ordered Hf<sub>2</sub>Zr<sub>0.5</sub>Ti<sub>0.5</sub>N<sub>2</sub> (space group No. 6) / PW91 (remark: doubtful: it includes the strain energy of another functional's geometry) / enthalpy of mixing ΔH<sub>mix</sub> from the P2/m end members Hf<sub>2</sub>ZrN<sub>2</sub> and Hf<sub>2</sub>TiN<sub>2</sub> 12.31 meV per atom